- NaTaO₃ in its perovskite form, (110) film at +2% biaxial strain, space group Pna21, pseudocubic axes a ≤ b: PBEsol on r²SCAN+rVV10 geometries (remark: not checked against measurements) mean Born effective charge Z*aa of O -3.14 e, site-averaged b-axis Born effective charge of oxygen -3.14 e, average Born effective charge of O along the c axis -3.09 e
- perovskite (CaTiO₃)_8 containing 4 Ca-site Sr and 4 Ti-site Zr, one SQS supercell relaxed to zero stress, P1 symmetry, pseudocubic a ≤ b ≤ c: PBEsol on r²SCAN+rVV10 geometries (remark: not checked against measurements) mean Born effective charge Z*aa of O -2.89 e, site-averaged b-axis Born effective charge of oxygen -2.83 e, average Born effective charge of O along the c axis -2.73 e